Computed values

YNiGe (Imm2, #44) was studied in r2SCAN meta-GGA, where its E_form equals -0.8 eV atom⁻¹.
CaSnGeO5 (C2/c) was studied in HSE06 hybrid DFT, where its E_form equals -2.1 eV atom⁻¹.